Co7Ni5 [Pmm2] / HSE / net spin moment 1.5 μB per atom
K2PdHg2Cl8 [C2/m, #12], +3% biaxial (100) strain at constant perpendicular cell length / r²SCAN (remark: doubtful) / hole effective mass m_h* harmonically averaged over directions 5.170 m₀